1. tetragonal Dy5Bi4Te (I4/m, #87): r2SCAN+rVV10 (remark: 4f moments left out) net magnetization 0.00 μB/atom